Computed values

Calculations on trigonal CsF6KS [P312] with DD-RSH-CAM yield a computed VBM–CBM gap of 8.4 eV.

With HSE06 hybrid DFT, we obtain for Au8Zn2Al [C2/m] (-3% biaxial strain in the (100) plane) a computed VBM–CBM gap of 0.0 eV.

With DD-PBE0, we obtain for monoclinic O8Pb3Sb2 [C2/m] a computed VBM–CBM gap of 3.2 eV.

With HSE06+D3(BJ), we obtain for monoclinic Ga5InSe3Te3 [Cm] (at 0.5 gigapascals) a computed VBM–CBM gap of 1.6 eV.